monoclinic GeSn₂Se₆ (C2/m) / optB88-vdW (remark: doubtful: the gap is so narrow that the bands may be inverted) / orientationally averaged effective hole mass (harmonic average) 0.420 m₀
Cu2HgTiSSe3 (Cm) / r2SCAN meta-GGA (remark: doubtful) / orientationally averaged effective hole mass (harmonic average) 0.724 m₀
trigonal Li₂GaO₂F (P-3m1) / DFT (PBEsol) (remark: doubtful) / orientationally averaged effective hole mass (harmonic average) 1.367 m₀
tetragonal Mg₂CdZnTe₄ (I-4) / DFT-LDA / orientationally averaged effective hole mass (harmonic average) 0.263 m₀